With HSE06 on r²SCAN+rVV10 geometries, we obtain for Ni-doped polar orthorhombic ZrO<sub>2</sub> (Pca2₁) with Ni on 3.12% of cation sites and charge-compensating vacancies on 1.56% of O sites (0 GPa, one Zr<sub>31</sub>NiO<sub>63</sub> quasirandom supercell, spatially uniform +P to −P switching, tetragonal pathway) (remark: not checked against measurements; probably an upper bound) a barrier height for polarization switching of 37.8 meV per formula unit.
With DFT-r2SCAN, we obtain for a Ga atom (with a share of the trapped electrons; neighbours O at 1.86, 1.99, 2.03 and 2.07 Å; nearest metal Ga at 2.61 Å; 1.84 Å from the defect) at an O vacancy (charge 0; the missing O was bonded to 3 Ga; nearest metals Ga at 1.6 Å, Ga at 1.8 Å, Ga at 2.4 Å, Zn at 2.7 Å and Ga at 3.5 Å) in amorphous indium gallium zinc oxide with an atomic ratio of In:Ga:Zn = 1:2:1 (remark: not checked against measurements; a learned potential made the glass; with the core hole its sign may differ) an initial-state contribution to the Ga 1s binding energy shift from the average over Ga atoms in the defect-free film of 0.15 eV and a defect-induced initial-state shift in the Ga 1s binding energy of the same atom of 0.35 eV.
Calculations on the etch step (*Ge)2(*SiH)SiH + H2O2(g) → (*Ge)(*SiH)SiH(OH) + *Ge(OH) (H2O2 breaking the Si-Ge back bond; Ge in place of two of the site's Si neighbours) on silicon (100)-(2×1) with a single hydrogen on each dimer atom (1.18 nm^2 surface supercell) with HSE06-D3(BJ)//r²SCAN+rVV10 (remark: not checked against measurements) yield a reactant adsorption energy before reaction (negative means binding) of -0.26 eV, a reaction energy ΔE<sub>r</sub> from the isolated reactants to the product of -3.29 eV and a reaction energy from the separated reactants to the product, at the best site found of -3.54 eV.
With optB88-vdW//rev-vdW-DF2, we obtain for the reaction CH2CC* → CHCC* + H* on Rh(211) (remark: the same calculation in rev-vdW-DF2 missed its lab check) an intrinsic activation energy of the surface step, from the adsorbed reactant of 1.04 eV.
Calculations on an O atom (bonded to 1 Ga and 2 Zn; 3.30 Å from the defect) at an O vacancy (charge 0; the missing O was bonded to 2 Ga and 1 Zn; nearest metals Zn at 1.6 Å, Ga at 1.6 Å, Ga at 2.7 Å, Zn at 3.7 Å and Ga at 3.7 Å) in a-GaZnO (Ga:Zn = 1:1) with DFT-r2SCAN (remark: not checked against measurements; a learned potential made the glass; with the core hole its sign may differ) yield an initial-state contribution to the O 1s binding energy shift from the average over O atoms in the defect-free film of -0.37 eV and a defect-induced initial-state shift in the O 1s binding energy of the same atom of -0.06 eV.
With DFT (LDA), we obtain for TiO<sub>2</sub> in the rutile structure with Al on 2 of the Ti sites and 1 O site left vacant in 8 formula units (most stable of the arrangements considered, (101) epilayer, 50% of the pseudomorphic strain on SnO<sub>2</sub>, symmetry P1, ideal rutile lattice directions) (remark: not checked against measurements; undoped rutile TiO2 comes out much too soft; includes local shifts around the defects) an average polar displacement of Ti along a of 0.053 Å, a mean Ti polar displacement ⟨u<sub>b</sub>⟩ of 0.050 Å and a mean Ti polar displacement ⟨u<sub>c</sub>⟩ of 0.044 Å.
With ωB97X-D3(BJ), we obtain for gaseous MoH(CO)2(NO) a μ<sub>tot</sub> of 3.24 D.
With RPBE on r²SCAN geometries, we obtain for Mo-for-W substitution in amorphous Ni<sub>55</sub>W<sub>45</sub> (unweighted average over sites) (remark: not checked against measurements; a learned potential made the glass; only 1 site gave a value; sites were chosen for an easy hop of the host's atom) a solute–vacancy binding energy for an adjacent W vacancy (positive = attraction) of 0.01 eV and a hopping barrier to a neighbouring vacant W site of 0.87 eV.